First-principles data

W$_4$SnS$_3$Se$_7$ (P3m1) by r2SCAN+rVV10 -> D$_{calc}$ 7.956 g/cm^3, average nearest-neighbour interatomic distance 2.520 angstrom, cell parameter a 3.431 angstrom, c 30.77 angstrom, average W-site bond length (6 nearest neighbors) 2.514 angstrom
CuAg3Br4 (P-43m) by MS0 -> average volume per atom 28.4 Å³ per atom
Al$_3$In$_3$Sb$_5$As (P3m1) by DFT-PBEsol -> K$_0$ 49 GPa
Y$_2$CdSiO$_6$ (R-3) by DFT (r2SCAN) -> lowest optical-branch frequency at the BZ center (negative for an imaginary mode) 132.7 cm-1, mean electronic dielectric constant ε$_∞$ 4.082, long-wavelength refractive index n$_∞$ averaged over polarisation directions 2.021, signed birefringence (n$_ε$ − n$_ω$) -0.101
tetragonal MgLi2SiTe4 (I-42m, No. 121) by PET-OMat-S (machine-learned potential) -> E$_f$ -0.63 eV atom⁻¹
Sn2SiGe2 (R3m), at 4 GPa by DFT-PBEsol -> lowest optical-branch frequency at the BZ center (negative for an imaginary mode) 23.36 cm-1
CrRbSe$_2$ (R3m) by revTPSS -> total magnetic moment per atom 0.75 μ_B/atom
monoclinic Cd4Sb3AsBr4 (Cm, No. 8) by HSE06+D3(BJ) -> average volume per atom 29.5 Å³ per atom
Al$_2$Au$_3$Ta (P4/mmm) by DFT-PBEsol -> average volume per atom 16.2 Å³ per atom
InCd$_2$AuS$_4$ (I-42m) by hybrid DFT (HSE06) (remark: without LO-TO splitting) -> highest Γ-point phonon frequency 315 cm-1
Sn3CGe2 (I-4m2) by DFT-PBEsol -> lowest optical-branch frequency at the BZ center (negative for an imaginary mode) 43.81 cm-1
In$_5$AlAs$_6$ (P-31m) by PET-OMAD-S (machine-learned potential) -> Voigt–Reuss–Hill shear modulus 16.15 GPa, Hill-averaged Young's modulus 44.81 GPa, maximum zone-centre vibrational frequency of the computational cell 211.5 cm-1, ΔH$_{mix}$ relative to AlAs (P63/mmc) and InAs (P63/mmc) 18.53 meV/atom, Poisson's ratio (Voigt–Reuss–Hill average) 0.388, longitudinal wave speed c$_L$ in a polycrystal 3.671 km s⁻¹
Zr$_4$CN$_2$O (P2/m) by HSE12s -> calculated bandgap energy 0.00 eV
ordered Mg$_{0.5}$Cd$_{0.25}$Zn$_{0.25}$S (R3m) by DFT (r2SCAN) -> cell parameter a 3.698 angstrom, c 36.35 angstrom, D$_{calc}$ 4.104 g/cm^3, average nearest-neighbour interatomic distance 2.598 angstrom
ZrCs$_2$Br$_3$Cl$_3$ (P1) by DFT (LDA) -> E$_f$ -2.29 eV atom⁻¹
CrTiSi$_3$C$_5$ (P3m1) by DFT-PBEsol -> total magnetic moment per atom 0.20 μ_B/atom